monoclinic ThPo2Br2 (No. 12), selenium dopant on a bromine site, site fraction 1/12
functional: N12
N(E) within ~0.4 eV of E_F: 0.208 states/eV per atom

orthorhombic La2Au4ZnGa3 (No. 21), zirconium dopant on a lanthanum site, site fraction 1/6
functional: SG4
N(E) within ~0.4 eV of E_F: 0.557 states/eV per atom

monoclinic Co2PdPtNi5 (No. 8)
functional: HSE12
remark: doubtful: the cell isn't fully relaxed
N(E) within ~0.4 eV of E_F: 0.273 states/eV per atom
spin polarization ratio near the Fermi energy: -20.27 %
largest single-site spin moment (m_max): 2.593 μ_B

tetragonal BaMg2AgZn (No. 107), gold dopant on a silver site, site fraction 1/9
functional: PBEsol
N(E) within ~0.4 eV of E_F: 0.664 states/eV per atom